Calculations on the reaction CCHC* → CHC* + C* on Ru(0001) precovered with 3.9 CO per nm² (periodic surface cell of 1.02 square nanometres) with optB88-vdW//rev-vdW-DF2 (remark: the same calculation in rev-vdW-DF2 missed its lab check on clean surfaces' barriers) yield an activation barrier from the adsorbed reactant of 0.98 eV, a reverse activation barrier from the separately adsorbed products of 1.11 eV and an energy of the transition state less that on the clean surface, both relative to the gas of 0.12 eV.
With r2SCAN+rVV10//rev-vdW-DF2, we obtain for the reaction Ir(acac)(CO)2* → Ir(CH3C(O)CC(CH3)O)(CO)2* + H* on Ir(111) precovered with 1.2 acac per nm² (1.61 nm² cell, acac: acetylacetonate) (remark: the same calculation in rev-vdW-DF2 missed its lab check on clean surfaces' barriers) an activation barrier from the adsorbed reactant of 0.78 eV, an energy of the transition state relative to the gas-phase reactant of -2.54 eV and an energy of the transition state less that on the clean surface, both relative to the gas of 0.03 eV.